First-principles data

Within r2SCAN+rVV10, Zn2GeO4 [I-42d] (no spin) is found to have a density of 5.33 g/cc and a crystal binding energy relative to isolated atoms of 4.46 eV/atom. In the lab, Zn2GeO4 (R-3) shows a density of 4.823 g/cm³. ThPt3 [Pm-3m] was studied in DFT-r2SCAN, where its density equals 18.10 g/cc, its energy relative to the most stable decomposition products equals 33 meV atom⁻¹, its crystal binding energy relative to isolated atoms equals 6.87 eV/atom and its DOS(EF) equals 0.34 per eV per atom. Within DFT-r2SCAN, Mg11ZnP4N4 [P1] is found to have a density of 2.98 g/cc, an energy relative to the most stable decomposition products of 36 meV atom⁻¹ and a crystal binding energy relative to isolated atoms of 3.47 eV/atom. Hg2Ni2O7 [Fd-3m] was studied in DFT-r2SCAN, where its density equals 8.92 g/cc, its energy relative to the most stable decomposition products equals 147 meV atom⁻¹, its crystal binding energy relative to isolated atoms equals 3.23 eV/atom and its DOS(EF) equals 0.34 per eV per atom. CdV7F16 [Immm] was studied in r2SCAN+U, where its density equals 4.17 g/cc and its energy relative to the most stable decomposition products equals 13 meV atom⁻¹. Within r2SCAN+rVV10, V16Mo16O87Te [Cm] is found to have a density of 3.84 g/cc, an energy relative to the most stable decomposition products of 106 meV atom⁻¹ and a crystal binding energy relative to isolated atoms of 5.72 eV/atom. HgCd3Zn2Te2Se4 [P-4m2] was studied in r2SCAN+rVV10, where its density equals 6.07 g/cc, its energy relative to the most stable decomposition products equals 35 meV atom⁻¹ and its crystal binding energy relative to isolated atoms equals 2.59 eV/atom. BaYScSn2Se [Pmmn] (no spin) was studied in r2SCAN+rVV10, where its density equals 5.71 g/cc, its crystal binding energy relative to isolated atoms equals 4.65 eV/atom and its DOS(EF) equals 0.444 per eV per atom. Within DFT-PBEsol, W7Tc5Zn2Si22 [Cmmm] is found to have a density of 8.86 g/cc, an energy relative to the most stable decomposition products of 12 meV atom⁻¹ and a DOS(EF) of 0.16 per eV per atom. clinopyroxene ZnSiO3 [C2/c] was studied in DFT-r2SCAN, where its density equals 4.23 g/cc. Measurements on ZnSiO3 (amorphous) find a density of 3.86 g/cm³ (glass). BaNb4O3N2 [I4/mmm] was studied in DFT-r2SCAN, where its density equals 7.01 g/cc, its crystal binding energy relative to isolated atoms equals 6.52 eV/atom and its DOS(EF) equals 0.321 per eV per atom. Within DFT-r2SCAN, TiCu2P2 [P-3m1] is found to have a density of 5.53 g/cc, an energy relative to the most stable decomposition products of -5 meV atom⁻¹, a crystal binding energy relative to isolated atoms of 4.46 eV/atom and a DOS(EF) of 0.18 per eV per atom. Within r2SCAN+rVV10, NaB3C2N2 [Pm] is found to have a density of 2.02 g/cc, an energy relative to the most stable decomposition products of 26 meV atom⁻¹ and a crystal binding energy relative to isolated atoms of 6.39 eV/atom. Within DFT-r2SCAN, Ti9W11N20 [Pm] is found to have a density of 11.53 g/cc, a crystal binding energy relative to isolated atoms of 6.74 eV/atom and a DOS(EF) of 0.125 per eV per atom. Y3Fe3Sc2O12 [Ia-3d] was studied in r2SCAN+U, where its density equals 4.81 g/cc and its energy relative to the most stable decomposition products equals 11 meV atom⁻¹. Within DFT-r2SCAN, Sr2ThSi4O12 [P4/nbm] is found to have a density of 4.51 g/cc and a crystal binding energy relative to isolated atoms of 6.59 eV/atom. Within DFT-r2SCAN, NiPd2 [C222_1] is found to have a density of 10.89 g/cc, an energy relative to the most stable decomposition products of 54 meV atom⁻¹, a crystal binding energy relative to isolated atoms of 4.25 eV/atom and a DOS(EF) of 0.86 per eV per atom. Hf8N [P-3m1] was studied in DFT-r2SCAN, where its density equals 13.13 g/cc, its energy relative to the most stable decomposition products equals -2 meV atom⁻¹, its crystal binding energy relative to isolated atoms equals 6.66 eV/atom and its DOS(EF) equals 0.54 per eV per atom. ThHf2N4 [Pnma] was studied in r2SCAN+rVV10, where its density equals 11.67 g/cc, its energy relative to the most stable decomposition products equals 30 meV atom⁻¹ and its crystal binding energy relative to isolated atoms equals 7.51 eV/atom. Within DFT-r2SCAN, ScPt2Zn [Fm-3m] is found to have a density of 13.11 g/cc, a crystal binding energy relative to isolated atoms of 5.20 eV/atom and a DOS(EF) of 0.455 per eV per atom. Within r2SCAN+rVV10, Cs2GeF6 [Fm-3m] is found to have a density of 4.33 g/cc, an energy relative to the most stable decomposition products of -58 meV atom⁻¹ and a crystal binding energy relative to isolated atoms of 4.28 eV/atom. When Cs2GeF6 (Fm-3m) is measured, the density is 4.1 g/cm³ (I1_1). Pd5ZnI [P4/mmm] was studied in DFT-r2SCAN, where its density equals 9.76 g/cc, its crystal binding energy relative to isolated atoms equals 3.39 eV/atom and its DOS(EF) equals 1.143 per eV per atom. Sb9Te [R-3m] was studied in r2SCAN+D4, where its density equals 6.51 g/cc, its energy relative to the most stable decomposition products equals 21 meV atom⁻¹ and its DOS(EF) equals 0.19 per eV per atom. Within DFT-r2SCAN, SrNb2Se4 [P2_12_12_1] is found to have a density of 5.80 g/cc, an energy relative to the most stable decomposition products of 25 meV atom⁻¹ and a crystal binding energy relative to isolated atoms of 4.93 eV/atom. Within DFT-r2SCAN, Ti2GaGeC [P21/m] is found to have a density of 5.67 g/cc, an energy relative to the most stable decomposition products of 49 meV atom⁻¹, a crystal binding energy relative to isolated atoms of 5.42 eV/atom and a DOS(EF) of 0.38 per eV per atom. W3MoS14 [P3m1] was studied in r2SCAN+rVV10, where its density equals 5.07 g/cc, its energy relative to the most stable decomposition products equals 48 meV atom⁻¹ and its crystal binding energy relative to isolated atoms equals 4.70 eV/atom. Sm2SnSb [R-3m] was studied in DFT-r2SCAN, where its density equals 7.11 g/cc, its energy relative to the most stable decomposition products equals 119 meV atom⁻¹ and its DOS(EF) equals 0.56 per eV per atom. PdSnTe [P2_13] was studied in DFT-r2SCAN, where its density equals 8.25 g/cc, its energy relative to the most stable decomposition products equals 29 meV atom⁻¹, its crystal binding energy relative to isolated atoms equals 3.61 eV/atom and its DOS(EF) equals 0.25 per eV per atom. Within r2SCAN+U, KAgMo3O10 [Pnma] is found to have a density of 4.66 g/cc and an energy relative to the most stable decomposition products of 30 meV atom⁻¹. Hf2SnV5S12 [P-1] was studied in DFT-r2SCAN, where its density equals 4.54 g/cc, its energy relative to the most stable decomposition products equals 47 meV atom⁻¹ and its crystal binding energy relative to isolated atoms equals 5.05 eV/atom. Zr2Ta2W3O2 [I4/mmm] was studied in r2SCAN+rVV10, where its density equals 14.22 g/cc, its energy relative to the most stable decomposition products equals 173 meV atom⁻¹, its crystal binding energy relative to isolated atoms equals 7.83 eV/atom and its DOS(EF) equals 0.53 per eV per atom. Ge31As12 [R32] was studied in DFT-r2SCAN, where its density equals 4.57 g/cc, its energy relative to the most stable decomposition products equals 64 meV atom⁻¹ and its crystal binding energy relative to isolated atoms equals 3.57 eV/atom.